According to DFT-LDA, TaSe2 [R-3m] (remark: without LO-TO splitting) has a highest Γ-point phonon frequency of 271 cm-1.

At the HSE06 hybrid DFT level, Mg4Sc4ZnNi [Cmmm] shows a ΔH_f of -0.2 eV atom⁻¹.

At the r2SCAN+rVV10+SOC level, BaMgPd2 [R-3m, no. 166] shows a ΔH_f of -0.5 eV atom⁻¹.

At the GGA-PBEsol level, Tl2HfBr2I4 [C2/m, no. 12] shows an average volume per atom of 36 A^3/atom.